DFT results

a single Cu adatom at a B step (with a triangular microfacet), with Sn in every second site of its edge, of Cu(111) was studied in transition-state theory on RPBE with r2SCAN+rVV10's prefactor (remark: the same calculation in r2SCAN+rVV10 missed its lab check on barriers; the adatom is metastable, as it's lower once it enters or rearranges the surface; the added element's arrangement is assumed; the prefactor is assumed, and may be tenfold off; only a scale, as the barrier is under 3 kT), where its rate per path of descending the step by exchange (100 °C) equals 1.3e+11 s⁻¹, its rate per path of descending the step by exchange (250 °C) equals 2.9e+11 s⁻¹ and its rate per path of descending the step by exchange (400 °C) equals 4.4e+11 s⁻¹. a single Rh adatom at an A step (with a square microfacet), with Mg in every second site of its edge, of Rh(111) was studied in transition-state theory on RPBE with PBEsol's prefactor (remark: the same calculation in r2SCAN+rVV10 missed its lab check on barriers; the adatom is metastable, as it's lower once it enters or rearranges the surface; the added element's arrangement is assumed; the prefactor is assumed, and may be tenfold off), where its rate per path of descending the step by exchange (25 °C) equals 3.2e+09 s⁻¹, its rate per path of descending the step by exchange (100 °C) equals 1.2e+10 s⁻¹ and its rate per path of descending the step by exchange (250 °C) equals 5.3e+10 s⁻¹. a single ruthenium adatom at the Bi-substituted A step (square microfacet) of Ru(0001), Bi in every third edge site was studied in transition-state theory on RPBE with PBEsol's prefactor (remark: the same calculation in r2SCAN+rVV10 missed its lab check on barriers; the adatom is metastable, as it's lower once it enters or rearranges the surface; functionals disagree on its spin; the added element's arrangement is assumed; the prefactor is assumed, and may be tenfold off), where its rate per path of descending the step by exchange (25 °C) equals 160000 s⁻¹, its rate per path of descending the step by exchange (100 °C) equals 4.8e+06 s⁻¹, its rate per path of descending the step by exchange (250 °C) equals 2.2e+08 s⁻¹ and its rate per path of descending the step by exchange (400 °C) equals 1.9e+09 s⁻¹. an isolated Mo adatom at an Al-alloyed close-packed step edge on Mo(110) (Al in alternate edge sites) was studied in transition-state theory on RPBE with r2SCAN+rVV10's prefactor (remark: the same calculation in r2SCAN+rVV10 missed its lab check on barriers; the adatom is metastable, as it's lower once it enters or rearranges the surface; the added element's arrangement is assumed; the prefactor is assumed, and may be tenfold off), where its rate per path of descending the step by exchange (25 °C) equals 17 s⁻¹, its rate per path of descending the step by exchange (100 °C) equals 2800 s⁻¹, its rate per path of descending the step by exchange (250 °C) equals 960000 s⁻¹ and its rate per path of descending the step by exchange (400 °C) equals 2.4e+07 s⁻¹.